DFT results

chalcopyrite copper aluminum disulfide by PBEsol → Hill-averaged shear modulus GH 35.42 GPa, E_VRH 93.99 GPa, C11 118.8 GPa, C12 73.84 GPa, C13 76.77 GPa
Ti₄N₃ [I4/mmm, tetragonal], P = 10 GPa by r2SCAN → lattice parameter a 4.164 angstrom, cell parameter along the c axis 8.398 angstrom, density 5.326 g cm⁻³, mean distance to the closest neighbouring atom 2.044 angstrom, d_min(N–first shell) 1.992 angstrom, distance from N to its farthest first-shell neighbor 2.100 angstrom